{"compound": "surface dissociation step CNH2* + * → CNH* + H* on Ni/Si-terminated NiSi(111)", "method": "harmonic transition-state theory on optB88-vdW//rev-vdW-DF2", "remark": "the same calculation in rev-vdW-DF2 missed its lab check on barriers", "log10 k_f(200 °C) in s⁻¹": 6.6, "log10 k_f(300 °C) in s⁻¹": 7.8, "log10 k_f(400 °C) in s⁻¹": 8.6, "log10(k_rev/s⁻¹) at 300 °C, per site at unit coverages": 3.5}
{"compound": "reaction Ir(MeCp)(chd)* + O* → Ir(chd)* + cyclo[C(CH3)(O)CHCHCHCH]* on Ir(211)", "system": "chd: 1,3-cyclohexadiene", "method": "harmonic transition-state theory on optB88-vdW//rev-vdW-DF2", "remark": "the same calculation in rev-vdW-DF2 missed its lab check on barriers; the saddle is only one stage's, and another may be higher; a much lower path may exist; DFT didn't follow the whole path", "log10(k_f/s⁻¹) at 200 °C, per site at unit coverages": -25.7, "log10(k_f/s⁻¹) at 300 °C, per site at unit coverages": -18.8, "log10(k_f/s⁻¹) at 400 °C, per site at unit coverages": -14.0, "log10(k_rev/s⁻¹) at 300 °C, per site at unit coverages": -22.3}
{"compound": "the reaction CH3C(CH)CHC(CH)CH3* + O* → CH3C(C)CHC(CH)CH3* + OH* on Ru(10-15)", "method": "harmonic transition-state theory on rev-vdW-DF2", "remark": "this method missed its lab check on barriers", "log10(k_f/s⁻¹) at 200 °C, per site at unit coverages": 4.1, "log10(k_f/s⁻¹) at 300 °C, per site at unit coverages": 5.7, "log10(k_f/s⁻¹) at 400 °C, per site at unit coverages": 6.8, "log10(k_rev/s⁻¹) at 300 °C, per site at unit coverages": 1.1}
{"compound": "elementary step cyclo[CH2CH2CH2CH2CH2CH]* → cyclo[CH2CH2CH2CH2CHCH]* + H* on the Rh(111) surface", "method": "harmonic transition-state theory on optB88-vdW//rev-vdW-DF2", "remark": "the same calculation in rev-vdW-DF2 missed its lab check on barriers", "log10 k_f(200 °C) in s⁻¹": 7.5, "log10 k_f(300 °C) in s⁻¹": 8.4, "log10 k_f(400 °C) in s⁻¹": 9.1, "log10(k_rev/s⁻¹) at 300 °C, per site at unit coverages": 5.3}
{"compound": "cleavage of iodine from surface-bound SiBrI, with SiBr and I both staying adsorbed, on NbSi2(10-12) terminated by silicon", "method": "harmonic transition-state theory on r²SCAN+rVV10//rev-vdW-DF2", "remark": "the same calculation in rev-vdW-DF2 missed its lab check on barriers; the saddle has no imaginary mode on a rigid slab; the surface itself rearranges", "log10 k_f(200 °C) in s⁻¹": 13.0, "log10 k_f(300 °C) in s⁻¹": 13.1, "log10 k_f(400 °C) in s⁻¹": 13.1, "log10(k_rev/s⁻¹) at 300 °C, per site at unit coverages": 3.6}
{"compound": "the reaction SiH3CH3* → CH3* + SiH3* on Si-terminated C49-TiSi2(021) (axes a < c < b)", "method": "harmonic transition-state theory on RPBE//rev-vdW-DF2", "remark": "the reactant is unbound in this method, so this means little", "log10 k_f(200 °C) in s⁻¹": -5.2, "log10 k_f(300 °C) in s⁻¹": -2.2, "log10 k_f(400 °C) in s⁻¹": -0.2}
{"compound": "*MoO2Br2 + *Al → *MoO2Br + *AlBr on Mo(110)", "method": "harmonic transition-state theory on rev-vdW-DF2", "remark": "this method missed its lab check on barriers; close to its periodic image, so may depend on the cell's size", "log10(k_f/s⁻¹) at 200 °C, per site at unit coverages": 3.2, "log10(k_f/s⁻¹) at 300 °C, per site at unit coverages": 4.9, "log10(k_f/s⁻¹) at 400 °C, per site at unit coverages": 6.1, "log10(k_rev/s⁻¹) at 300 °C, per site at unit coverages": 7.2}
{"compound": "surface reaction Mo(NH)(CO)(ads) → Mo(CO)(ads) + NH(ads) on Mo/N-terminated β-Mo2N(001)", "method": "harmonic transition-state theory on rev-vdW-DF2", "remark": "this method missed its lab check on barriers", "log10 k_f(200 °C) in s⁻¹": 4.2, "log10 k_f(300 °C) in s⁻¹": 5.8, "log10 k_f(400 °C) in s⁻¹": 7.0, "log10(k_rev/s⁻¹) at 300 °C, per site at unit coverages": 9.2}
{"compound": "the reaction HBr* → Br* + H* on Si-terminated TiSi(210) (axes b < c < a)", "method": "harmonic transition-state theory on rev-vdW-DF2", "remark": "this method missed its lab check on barriers; the saddle is mainly another motion than the bond's breaking", "log10 k_f(200 °C) in s⁻¹": 12.7, "log10 k_f(300 °C) in s⁻¹": 12.8, "log10 k_f(400 °C) in s⁻¹": 12.8, "log10(k_rev/s⁻¹) at 300 °C, per site at unit coverages": 2.2, "common logarithm of the reaction probability per molecule striking the surface from the gas at 300 °C": 0.0}
{"compound": "cleavage of hydrogen from surface-bound CH2CHC, with CHCHC and H both staying adsorbed, on NiSi2(111) terminated by silicon", "method": "harmonic transition-state theory on optB88-vdW//rev-vdW-DF2", "remark": "the same calculation in rev-vdW-DF2 missed its lab check on barriers", "log10 k_f(200 °C) in s⁻¹": -0.6, "log10 k_f(300 °C) in s⁻¹": 1.8, "log10 k_f(400 °C) in s⁻¹": 3.5, "log10(k_rev/s⁻¹) at 300 °C, per site at unit coverages": 1.8}
{"compound": "CH3N(C)CH2CN(CH)CH3(a) → CH3N(C)CH2C(a) + CH3NCH(a) on the nickel (111) surface", "method": "harmonic transition-state theory on r²SCAN+rVV10//rev-vdW-DF2", "remark": "the same calculation in rev-vdW-DF2 missed its lab check on barriers", "log10 k_f(200 °C) in s⁻¹": 6.6, "log10 k_f(300 °C) in s⁻¹": 7.7, "log10 k_f(400 °C) in s⁻¹": 8.5, "log10(k_rev/s⁻¹) at 300 °C, per site at unit coverages": 1.1}
{"compound": "*BH3 + *Cl → *BH2 + *HCl on Cu(111)", "method": "harmonic transition-state theory on RPBE//rev-vdW-DF2", "log10(k_f/s⁻¹) at 200 °C, per site at unit coverages": -0.8, "log10(k_f/s⁻¹) at 300 °C, per site at unit coverages": 1.7, "log10(k_f/s⁻¹) at 400 °C, per site at unit coverages": 3.5, "log10(k_rev/s⁻¹) at 300 °C, per site at unit coverages": 9.2}